DFT-r2SCAN predicts that the calcium bismuth antimonide Ca2BiSb [#160] has a lattice constant a of 4.932 Å and a lattice constant c of 19.39 Å.
HSEsol gives a (010)-oriented intermetallic Ca6AgGa5 surface [#65] (thickness t = 7.7 Å) (remark: doubtful: it includes the strain energy of another functional's geometry) a surface energy of 0.9 J/m².
r2SCAN+D4 predicts that intermetallic La2Cu2Ga [#127] has a volume of 23 Å³ per atom.
HSEsol predicts that a neutral carbon vacancy (V(C)) in Ta4AuSiC2 [#187] (32-atom supercell) has a density of states within about 0.4 eV of the Fermi level of 0.365 states/eV per atom.
DFT-HSE06 predicts that Mg11MnB4N12 [#8] (small pair separation) (remark: doubtful: the reference from which the result counts may be unsound) has an interaction energy of the pair (negative for attraction) of -0.218 eV.
DFT-r2SCAN predicts that a neutral aluminum vacancy (V(Al)) in ordered In0.5Ga0.25Al0.25P [#7] (32-atom supercell) (remark: doubtful: the moment doesn't fit the electron count, so bands are partly filled on this k-mesh) has a net spin moment of the cell of 0.707 μB and a largest spin moment on one atom of 0.071 μB.
DFT-PBEsol predicts that a neutral C interstitial in FeGe2 [P42/mnm] (24-atom cell) has a largest shift of a host atom of 0.528 Å.
PBEsol+DMFT gives the chromium tantalum niobium carbide CrTa2NbC4 [#160] a largest lasting moment of a d shell in the paramagnet of 1.479 μB and a largest instantaneous moment of a d shell of 2.328 μB.